First-principles data

## Mg$_{2}$In (No. 2)
r2SCAN results
states at the Fermi level per eV per atom of its element (In 5s): 0.093
states at the Fermi level per eV per atom of its element (In 5p): 0.48